Computed values

Q: What does r2SCAN+rVV10 give for FeRh(110) [Pm-3m] on a SrBi2O4(100) [C2/m] substrate (remark: this method failed a lab check: work of separation)?
A: The ideal work of separation (W_sep) is 1.01 J m⁻².

Q: What does r2SCAN+rVV10 give for Fm-3m NaCl(100) on R-3m Al4C3(0001)?
A: The ideal work of separation (W_sep) is 0.310 J m⁻², the smallest cross-interface atomic separation is 2.84 Å and the interface dipole barrier is -0.399 eV.

Q: What does r2SCAN+rVV10 give for Cs2TeCl6(111) [Fm-3m] on a SnS2(0001) [P-3m1] substrate?
A: The ideal work of separation (W_sep) is 0.244 J m⁻², the smallest cross-interface atomic separation is 3.75 Å and the interface dipole barrier is -0.188 eV.

Task: estimate the r2SCAN+rVV10 result for C2/m CuAl(001) on I41/a BaWO4(001) (remark: this method failed a lab check: work of separation).
Answer: ideal work of separation (W_sep) 0.865 J m⁻²

Q: What does r2SCAN+rVV10 with HSE06 band edges give for XeF4(100) [P21/c] covered by CdF2(111) [Fm-3m]?
A: The valence band offset (CdF2 relative to XeF4) is 0.659 eV and the conduction band offset (CdF2 relative to XeF4) is 1.24 eV.

Q: What does r2SCAN+rVV10 give for Nb(110) [Im-3m] on an In2Ge2O7(110) [C2/m] substrate?
A: The smallest cross-interface atomic separation is 2.12 Å and the interface dipole barrier is 0.140 eV.

Q: What does r2SCAN+rVV10 give for Im-3m V(110) on Pmn21 TaIrTe4(001)?
A: The ideal work of separation (W_sep) is 1.80 J m⁻², the smallest cross-interface atomic separation is 2.59 Å and the Φ(V) − Φ(TaIrTe4) is 0.313 eV.

Q: What does r2SCAN+rVV10 with HSE06 band edges give for a Na(110) [Im-3m]/Ba3GeO(010) [Pnma] Schottky contact (remark: this method failed a lab check: a barrier's change between two metals on one substrate)?
A: The electron barrier height is 0.261 eV and the hole barrier height is 0.319 eV.

Q: What does a dielectric-dependent hybrid+SOC give for β-In0.25Ga1.75O3/β-Al0.25In0.5Ga1.25O3 on β-Al0.25In0.5Ga1.25O3(010) (remark: this method failed a lab check: barrier for holes)?
A: The valence band offset (β-In0.25Ga1.75O3 relative to β-Al0.25In0.5Ga1.25O3) is -0.103 eV.

Task: estimate the r2SCAN with HSE06 band edges result for a-HfSiO4 with an In3Hf metal gate (remark: a learned potential made the glass; doubtful).
Answer: hole barrier height 4.51 eV

Q: What does r2SCAN+rVV10 with HSE06 band edges give for a W(100) [Im-3m]/HfS2(0001) [P-3m1] Schottky contact, lattice match 2 (remark: this method failed a lab check: a barrier's change between two metals on one substrate)?
A: The electron barrier height is 0.243 eV and the hole barrier height is 1.60 eV.

Q: What does r2SCAN+rVV10 with HSE06 band edges give for P6/mmm ThNi2(10-11) on Fdd2 Sr3P4(010) (remark: this method failed a lab check: a barrier's change between two metals on one substrate)?
A: The electron barrier height is 0.369 eV and the hole barrier height is 1.13 eV.

Task: estimate the r2SCAN+rVV10 with HSE06 band edges result for CaSe(100) [Fm-3m] covered by Sr2Ta2O7(010) [Cmcm].
Answer: valence band offset (Sr2Ta2O7 relative to CaSe) -2.74 eV and conduction band offset (Sr2Ta2O7 relative to CaSe) -1.23 eV

Task: estimate the r2SCAN+rVV10 with HSE06 band edges result for I41/amd BaCu2O2(001) on P-421m BaTe3(001).
Answer: valence band offset (BaCu2O2 relative to BaTe3) 0.139 eV and conduction band offset (BaCu2O2 relative to BaTe3) 1.34 eV

Task: estimate the r2SCAN meta-GGA result for a film of a-Ca0.8B0.2O1.1 on GaN (remark: a learned potential made the glass).
Answer: gate dielectric density 2.74 g cm⁻³ and ε_∞ of the gate dielectric 2.97

Q: What does r2SCAN+rVV10 give for As2O5(110) [P212121] on an Al2O3(0001) [R-3c] substrate, lattice match 2?
A: The ideal work of separation (W_sep) is 1.60 J m⁻², the smallest cross-interface atomic separation is 1.76 Å and the interface dipole barrier is 1.68 eV.

Q: What does r2SCAN+rVV10 with HSE06 band edges give for Si(110) [Fd-3m] covered by CuGaSe2(110) [I-42d]?
A: The valence band offset (CuGaSe2 relative to Si) is -0.345 eV and the conduction band offset (CuGaSe2 relative to Si) is -0.0966 eV.

Task: estimate the r2SCAN+rVV10 with HSE06 band edges result for Pnma PdSi(011) on P63mc InN(10-10) (remark: this method failed a lab check: a barrier's change between two metals on one substrate).
Answer: electron barrier height -0.782 eV and hole barrier height 1.47 eV

Task: estimate the dielectric-dependent PBE0 result for a film of a-ErYO3 on GaN (remark: a learned potential made the glass; 4f levels left out).
Answer: theoretical band gap of the dielectric 5.42 eV

Task: estimate the r2SCAN+rVV10 with HSE06 band edges result for a Mg(0001) [P63/mmc]/NaYS2(10-14) [R-3m] Schottky contact (remark: this method failed a lab check: a barrier's change between two metals on one substrate).
Answer: electron barrier height 0.536 eV and hole barrier height 2.65 eV

Task: estimate the r2SCAN+rVV10 with HSE06 band edges result for MgTiO3(0001) [R-3] covered by MoSe2(0001) [P63/mmc].
Answer: valence band offset (MoSe2 relative to MgTiO3) 1.30 eV and conduction band offset (MoSe2 relative to MgTiO3) -2.57 eV

Q: What does HSE06+SOC give for the AlGaN (Al fraction 0.25)/AlN heterojunction, strained to GaN (0001) (remark: this method failed a lab check: barrier for holes)?
A: The valence band offset (Al0.25Ga0.75N relative to AlN) is 0.301 eV.

Task: estimate the r2SCAN meta-GGA result for an amorphous SiO2/HfO2 stack with a layer of magnesium oxide (remark: a learned potential made the glass).
Answer: added thickness 1.50 Å and excess energy per cation over the crystalline oxide 0.069 eV

Task: estimate the r2SCAN+rVV10 result for P4/mmm MnAl(001) on Cmc21 SrBi2Ta2O9(100).
Answer: smallest cross-interface atomic separation 1.82 Å and interface dipole barrier -0.872 eV

Q: What does r2SCAN+rVV10 give for NdTe(100) [Fm-3m] on a FePd(101) [P4/mmm] substrate?
A: The ideal work of separation (W_sep) is 1.95 J m⁻², the smallest cross-interface atomic separation is 2.70 Å and the Φ(NdTe) − Φ(FePd) is -1.68 eV.

Q: What does r2SCAN+rVV10 give for Nb4AlC3(0001) [P63/mmc] on a WC(10-11) [P-6m2] substrate?
A: The ideal work of separation (W_sep) is 5.07 J m⁻², the smallest cross-interface atomic separation is 2.37 Å and the Φ(Nb4AlC3) − Φ(WC) is 0.427 eV.

Task: estimate the r2SCAN with HSE06 band edges result for Si(001) with a Ni3Si overlayer.
Answer: electron barrier height 0.595 eV and hole barrier height 0.524 eV

Task: estimate the r2SCAN+rVV10 result for C2/m Al2O3(100) on C2/c CaGa4O7(100).
Answer: ideal work of separation (W_sep) 1.63 J m⁻², smallest cross-interface atomic separation 1.86 Å and interface dipole barrier -0.681 eV

Task: estimate the r2SCAN+rVV10 with HSE06 band edges result for a CuAl2(101) [I4/mcm]/RbI(100) [Fm-3m] Schottky contact (remark: this method failed a lab check: a barrier's change between two metals on one substrate).
Answer: electron barrier height 2.39 eV and hole barrier height 2.21 eV

Q: What does r2SCAN meta-GGA give for N4Sc3Ta (space group P63/mmc, No. 194)?
A: The magnetic moment is 0.00 μB per atom.

Task: estimate the r2SCAN+rVV10 with HSE06 band edges result for Ni(111) on a BaO-terminated BaZrO3(001) substrate.
Answer: electron barrier height 1.83 eV

Q: What does r2SCAN+rVV10 with HSE06 band edges give for GaAs(100) [F-43m] covered by Ba2ZrS4(001) [I4/mmm]?
A: The valence band offset (Ba2ZrS4 relative to GaAs) is -1.93 eV and the conduction band offset (Ba2ZrS4 relative to GaAs) is -1.87 eV.